We ran DFT-r2SCAN on Sb substituting for Ge (site 1 of 4) in Ge4Si5C3 (P3m1) (1 in 12) and found that its lattice constant a is 3.561 Å, its lattice constant c is 17.89 Å, its mean distance from the doped site to its 3 nearest neighbours is 2.534 Å and its change in volume per atom is 2.910 %.
We ran DFT-r2SCAN on trigonal Pd₂Si (P31m, #157) and found that its lattice constant a is 6.458 Å and its lattice constant c is 3.517 Å.
When cubic Ba₂HfFeO₆ (Fm3̄m, #225) is calculated with DFT-PBEsol, the lattice constant a is 7.963 Å.
When gold on the cobalt site (Au_Co) in L12 TaCo₃ (1 out of 24) is calculated with DFT-r2SCAN, the lattice constant a is 3.624 Å, the mean distance from the doped site to its 12 nearest neighbours is 2.625 Å and the change in volume per atom is 1.965 %.